pristine C54 TiSi$_2$(001), Mo atom (bonded to 2 O and 2 Cl, and to 2 Si and Ti of the surface) of intact adsorbed MoO2Cl2, 0.64 nm⁻² coverage by r2SCAN+rVV10 (remark: the thin slab distorts; the surface is metastable, as it has a lower form; partly dissociated, with a bond stretched by over 18%; at best metastable, as a reacted form is lower) -> bond length Mo-Ti (to the surface) 3.05 Å, height above the adsorbate-free surface's top heavy atom 1.8 Å